Calculated properties

Li3BS3 (space group Pnma), at 300 K; r²SCAN; lattice thermal conductivity along the a axis: 3.3 W/m·K; b-axis lattice thermal conductivity: 2.6 W/m·K; lattice thermal conductivity along [001]: 3.0 W/m·K